DFT results

Task: estimate the GGA-PBEsol result for Sc3InAl2N6 (scandium indium aluminum nitride) (Pmmm).
Answer: calculated band gap 0.67 eV

Q: What does LDA give for LiCaN (P42/mmc) (remark: without LO-TO splitting)?
A: The highest zone-center phonon frequency is 797 cm-1.

Task: estimate the r²SCAN result for Ni2In2SnSb (nickel indium tin antimonide) (P-4m2).
Answer: formation energy -0.17 eV/atom

Q: What does HSE give for NiSnSb (nickel tin antimonide) (F-43m)?
A: The volume is 20.6 Å³/atom.